DFT results

TlI (Cmcm), sheet, 2 layers by DFT (LDA) -> cleavage energy 0.39 J/m²